DFT results

formula; space group; case; method; remark; result
amorphous indium gallium oxide (In:Ga = 1:2 in atomic ratio) with interstitial oxygen; -; at a site where it rests at charge 0 as a peroxide ion, with O bonded to Ga at 2.00 Å, In at 2.27 Å, and O bonded to Ga at 1.91 Å, Ga at 2.02 Å, Fermi level at the conduction band minimum, against ½O2; r²SCAN; "a learned potential made the glass; not checked against measurements, and a related check on crystals missed; one site in one model"; "energy of formation for charge state 0 1.22 eV; energy of formation for charge state -2 -0.97 eV"
gallium antimonide (GaSb); #216; antiphase domain boundary on (110), ε∥ = −2% (biaxial, in-plane, tension positive); r²SCAN; not checked against measurements; planar fault energy 211 mJ/m²
bare Mo(110); -; "reaction PhPO3H2 → C6H6O3P* + H* (by C-H scission; PhPO3H2 = phenylphosphonic acid), 1.12 nm² cell, gas at 10 Pa"; transition-state theory on r²SCAN+rVV10; "this method missed its lab check on sticking probabilities; assumes that the H is carried off; with estimated vibrations"; "common logarithm of the net per-site reaction rate in s⁻¹ at 150 °C, competition from other reactions ignored 3.3; common logarithm of the net per-site reaction rate in s⁻¹ at 250 °C, competition from other reactions ignored 4.2; common logarithm of the net per-site reaction rate in s⁻¹ at 350 °C, competition from other reactions ignored 4.2; common logarithm of the net per-site reaction rate in s⁻¹ at 450 °C, competition from other reactions ignored 4.2"
nitrided SiO2/Si(001); -; "O atom (bonded to 2 Si at 1.60 to 1.68 Å with an angle of 153°; 2.5 Å from the defect's centre; 0.3 Å into the amorphous SiO2 from the interface) at a regular Si-Si bond with added H (charge -1; 1.2 Å into the Si from the interface) in a stack"; r²SCAN ΔSCF on HSE06 geometries; "atoms' shifts narrowly missed their lab check; one small model of the interface; atoms move off their sites"; ΔEB(O 1s) relative to the same atom in the defect-free system -0.71 eV
InP (F-43m) with Cd on 6.25% of the In sites (1.2×10²¹ cm⁻³); -; periodic array of neutral dopants, at the undoped r2SCAN+rVV10 lattice, no spin-orbit coupling; LAK on r²SCAN geometries; the same calculation in HSE06 missed its lab check; "blue shift of the absorption edge 0.412 eV; optical (conductivity) effective mass of holes 0.584 m0; bare free-carrier plasmon energy 1.70 eV"
amorphous Si36N22C28H54 (SiCN:H, [H] = 39 at.%); -; one CO2 molecule, lowest-energy solute site in one amorphous cell, centred 2.77 Å from the nearest atom of the solute-free host, minimum solute–host separation r(O–H) = 2.52 Å; PBE0-D3(BJ) on r²SCAN+rVV10 geometries; "not checked against measurements; the glass is a bond-switching model; for the intact gas, which may also react with the glass"; solution energy E_sol (gas-phase reference, negative = bound) -0.43 eV
freestanding (010)-oriented antipolar Pbca HfO2 thin film with a thickness of 6 cation layers; -; bare slab, Miller indices for a 10.0 × 5.2 × 5.0 Å cell; one-shot HSE06 on r²SCAN+rVV10 orbitals and geometries; "not checked against measurements; the k-mesh can miss a band edge"; "average ionization potential of the two surfaces 9.09 eV; χ (mean of both faces) 3.83 eV; calculated band gap (counting any surface states) 5.26 eV"
molecular O2 interstitial defect in low-density a-InGaZnO4 (5.24 g/cc); -; next to a void, where at charge 0 it settles as molecular O2 in the triplet state, both O atoms lacking bonds to metal cations; HSE06; "a learned potential made the glass; not checked against measurements, and a related check on crystals missed; one site in one model; includes a lasting rearrangement of the glass"; "Ec − ε(0/2−) 0.41 eV; Ec − ε(0/−) 0.60 eV; Ec − ε(−/2−) 0.23 eV"